{"formula": "TiMoAl₂Si₂", "sg": "C2, monoclinic", "xc": "r²SCAN", "energy above competing phases [meV/atom]": 96, "states at Fermi level [per eV per atom]": 0.40}
{"formula": "MgHf(BO3)2", "sg": "R-3", "case": "(01-12) surface", "xc": "r2SCAN+rVV10", "ionization energy [eV]": 8.10}